{"formula": "LiGaO2", "sg": "No. 92", "xc": "GGA-PBEsol", "E_form [eV/atom]": -2.05}
{"formula": "MnBe3", "sg": "Pm-3m", "xc": "LDA", "E_form [eV/atom]": -0.15}
{"formula": "BaLaAgTe3", "sg": "No. 63", "xc": "r2SCAN+rVV10", "E_form [eV/atom]": -1.56}
{"formula": "Pd4CuZn3", "sg": "P4/mmm", "case": "no spin", "xc": "r²SCAN", "E_form [eV/atom]": -0.50}
{"formula": "K3AuSe2", "sg": "R-3c", "xc": "HSE", "E_form [eV/atom]": -1.07}
{"formula": "InCrF3", "sg": "No. 152", "xc": "r2SCAN+rVV10", "E_form [eV/atom]": -2.32}
{"formula": "Ti2CN", "sg": "No. 194", "xc": "r²SCAN", "E_form [eV/atom]": -1.38}
{"formula": "Ti3Rh2IrAs3", "sg": "No. 156", "xc": "r²SCAN", "E_form [eV/atom]": -1.00}
{"formula": "ZrNi2Cu", "sg": "Pmmn", "xc": "r²SCAN", "E_form [eV/atom]": -0.32}
{"formula": "Lu3BO6", "sg": "No. 36", "xc": "r2SCAN+rVV10", "E_form [eV/atom]": -3.59}
{"formula": "RaMgAcTaO6", "sg": "No. 131", "xc": "r²SCAN", "E_form [eV/atom]": -3.34}
{"formula": "OsHg", "sg": "No. 123", "case": "no spin", "xc": "r²SCAN", "E_form [eV/atom]": 1.23}